DFT results

formula	theory	interfacial separation [Å]
Cu (001) on top of YOF (0001)	r2SCAN+rVV10	2.36
Bi (0001) on top of CdF2 (111)	r2SCAN+rVV10	2.51
Mo (110) on top of ScPO4 (100)	r2SCAN+rVV10	2.03
Al (001) on top of LiF (110)	r2SCAN+rVV10	2.34